Q: What does PBEsol give for CdHgMg (No. 107)?
A: The net moment is 0.00 μB/atom.

Q: What does r2SCAN give for ZnLa2 (No. 140)?
A: The energy of formation is -0.18 eV/atom.

Q: What does RPBE give for LiCo2Ge (Fm-3m) (compare: mixture)?
A: The band gap in RPBE is 0.00 eV.

Task: estimate the HSE06 result for AlAuGeSe4 (No. 49).
Answer: computed least direct gap 1.71 eV and computed band gap with spin-orbit coupling 1.63 eV

Q: What does HSE06 give for ZrLi8O6 (No. 148)?
A: The computed least direct gap is 6.89 eV.

Q: What does r2SCAN+rVV10 give for ordered GeTe0.5Se0.5 (No. 186)?
A: The volume is 26.0 Å³/atom.

Q: What does HSE06 give for BiLaO2Cl2 (No. 99)?
A: The computed band gap is 3.54 eV.

Q: What does r2SCAN give for TlK2Cl3 (No. 65)?
A: The electronic permittivity is 3.33.

Q: What does r2SCAN give for TaKB2O6 (No. 26)?
A: The volume is 13.4 Å³/atom.

Q: What does PBEsol give for rock-salt LuS (Fm-3m)?
A: The phonon-limited resistivity at 300 K is 19.6 μΩ cm.

Q: What does r2SCAN+rVV10 give for TlCsTe (No. 156)?
A: The volume is 44.2 Å³/atom.

Q: What does r2SCAN+rVV10 give for KI (No. 225)?
A: The change of the mean refractive index with pressure is 31.30 10⁻³ per GPa, the largest stress-optic coefficient is 8.4 per TPa, the largest acousto-optic figure of merit for longitudinal sound is 18.36 10⁻¹⁵ s³/kg and the largest Brillouin figure n⁷p²/ρv is 185.2 10⁻⁹ m² s/kg.

Task: estimate the r2SCAN+rVV10 result for RbICl2 (No. 62).
Answer: volume 32.3 Å³/atom

Q: What does r2SCAN give for CsVO5Se (No. 4)?
A: The volume is 18.6 Å³/atom.

Q: What does r2SCAN give for HfPbO4 (No. 29)?
A: The net moment is 0.00 μB/atom.

Task: estimate the r2SCAN result for SnBeK2Sb2 (No. 187).
Answer: energy of formation -0.39 eV/atom

Q: What does the Bethe-Salpeter equation (on r2SCAN's bands) give for Rb4PtZnO2 (C2/m)?
A: The binding energy of the lowest singlet exciton by the Bethe-Salpeter equation is 0.752 eV, the height of the first bright exciton above the lowest singlet is 309 meV, the separation of the lowest singlet from the first that isn't dark is 0.000 meV and the height of the lowest singlet exciton above the lowest triplet is 272.5 meV.

Q: What does r2SCAN+rVV10 with independent particles and HSE06's gap give for 2H-LiNbSe2 (P63/mmc)?
A: The electronic permittivity by independent particles is 12.27, the spread of the onset of absorption between polarisations is 0.33 eV, the limiting solar efficiency of a film 500 nm thick is 14.4 % and the absorption coefficient at 589 nm is 22.47 per μm.

Task: estimate the r2SCAN result for scheelite-type ThGeO4.
Answer: static permittivity 18.8

Task: estimate the a constant relaxation time in r2SCAN with spin-orbit coupling result for K3Cu3As2 (R-3m) (temperature: 600, doping: 20).
Answer: Seebeck coefficient with 10²⁰ electrons per cm³ at 600 K from the bands alone -233 μV/K and Seebeck coefficient with 10²⁰ holes per cm³ at 600 K from the bands alone 318 μV/K

Task: estimate the r2SCAN, from the optical spectrum result for Pt5GeP (No. 123).
Answer: plasma energy of the free electrons 3.57 eV

Task: estimate the time-dependent LDA result for Al3AsS6 (R3).
Answer: main peak of electron energy loss by TDDFT 18.0 eV

Q: What does Boltzmann equation in r2SCAN, with Zn's mass set to 24.3 give for VZnLiO4 (No. 63) (temperature: 300, mass of: Zn, mass: 24.3)?
A: The mean lattice thermal conductivity at 300 K by the Boltzmann equation in r2SCAN, with one element's mass changed is 5.11 W/(m K), the lattice thermal conductivity in its best direction at 300 K by the Boltzmann equation in r2SCAN, with one element's mass changed is 5.26 W/(m K), the lattice thermal conductivity in its worst direction at 300 K by the Boltzmann equation in r2SCAN, with one element's mass changed is 4.93 W/(m K), the ratio of the best direction's lattice thermal conductivity to the worst's at 300 K by the Boltzmann equation in r2SCAN, with one element's mass changed is 1.07, the mean lattice thermal conductivity with one isotope of each element at 300 K by the Boltzmann equation in r2SCAN, with one element's mass changed is 5.13 W/(m K) and the mean width of the phonons, as a share of their frequency, at 300 K by the Boltzmann equation in r2SCAN, with one element's mass changed is 5.0 %.

Task: estimate the r2SCAN result for ZnAuNi (No. 99).
Answer: net moment 0.00 μB/atom

Q: What does r2SCAN give for monoclinic ZrF4?
A: The density is 4.53 g/cm³, the energy above competing phases is 6 meV/atom and the cohesive energy is 5.88 eV/atom.
When ZrF4 (C2/c) is measured, the density is 4.66 g/cm³ (X-ray) and the cohesive energy is 5.85 eV per atom (heats of formation).

Task: estimate the phonons alone in PBEsol, at 300 K result for ReSi (No. 198).
Answer: mean free path of electrons at 300 K 2.4 nm

Q: What does r2SCAN give for Tc4H3 (No. 227)?
A: The net moment is 0.00 μB/atom.

Task: estimate the r2SCAN+rVV10 result for GaTeCl (No. 58).
Answer: energy of formation -0.88 eV/atom

Task: estimate the r2SCAN result for Al2OsLi (No. 123).
Answer: phonon-limited resistivity at 300 K 16.4 μΩ cm

Q: What does r2SCAN give for VCuLi2S4 (No. 111)?
A: The density is 2.26 g/cm³, the energy above competing phases is -2 meV/atom and the cohesive energy is 4.03 eV/atom.

Q: What does r2SCAN give for ScLi5Cl8 (No. 65)?
A: The net moment is 0.00 μB/atom.

Q: What does r2SCAN give for GaPdSb (No. 216)?
A: The energy of formation is -0.34 eV/atom.